Computed values

Compound  Space group  Functional  Electrons per atom (filled shells, Nd 5d)  Band centre from the Fermi level (filled shells, Nd 5d) [eV]  Electrons per atom (filled shells, Ru 4d)  Band centre from the Fermi level (filled shells, Ru 4d) [eV]  Electrons per atom (filled shells, Si 3p)  Band centre from the Fermi level (filled shells, Si 3p) [eV]
monoclinic NdRuSi2  P2_1/m  r²SCAN  2.3  -2.54  7.5  -2.77  2.7  -3.49